Calculated properties

Q: What does r2SCAN+U+rVV10 give for Cs₂CuMnCl₆ in P4/nmm?
A: The mean on site force constant (Cs) is 36 N/m, the mean on site force constant (Cu) is 93 N/m, the mean on site force constant (Mn) is 92 N/m and the mean on site force constant (Cl) is 56 N/m.

Q: What does DFT-r2SCAN give for Fe₅Si₂B in I4/mcm (remark: has imaginary modes; without LO-TO splitting)?
A: The top optical phonon is 505 cm-1.

Task: estimate the DFT-r2SCAN result for Co₂AlSi₂ in P-3m1.
Answer: vibrational free energy (50 K) 53 meV/atom, vibrational free energy (100 K) 52 meV/atom, vibrational free energy (200 K) 43 meV/atom, vibrational free energy (298 K) 26 meV/atom, vibrational free energy (600 K) -66 meV/atom and vibrational free energy (1000 K) -245 meV/atom

Q: What does r2SCAN+U give for FeHfSbO6 in P42nm?
A: The rms displacement along one axis at 298 K (Fe) is 0.064 Å, the rms displacement along one axis at 298 K (Hf) is 0.060 Å, the rms displacement along one axis at 298 K (Sb) is 0.052 Å and the rms displacement along one axis at 298 K (O) is 0.073 Å.

Task: estimate the DFT-r2SCAN result for Li₆Gd(BO₃)₃ in P2₁/c.
Answer: vibrational free energy (50 K) 93 meV/atom, vibrational free energy (100 K) 92 meV/atom, vibrational free energy (200 K) 86 meV/atom, vibrational free energy (298 K) 73 meV/atom, vibrational free energy (600 K) 4 meV/atom and vibrational free energy (1000 K) -140 meV/atom

Task: estimate the DFT-r2SCAN result for Hg₂ZnS₃ in Cmc2₁.
Answer: highest polar longitudinal frequency 315 cm-1

Task: estimate the DFT-r2SCAN result for La₂MoO₆ in I4₁/acd.
Answer: mean phonon frequency (La) 140 cm-1, mean phonon frequency (Mo) 277 cm-1 and mean phonon frequency (O) 406 cm-1

Task: estimate the DFT-r2SCAN result for Cs2S2O8 in P21/c.
Answer: highest phonon frequency 1324 cm-1, highest longitudinal phonon frequency at gamma 1323 cm-1, mean phonon frequency 442 cm-1, Debye temperature of the mean phonon frequency 848 K, widest phonon gap 213 cm-1 and zero point energy 82.2 meV/atom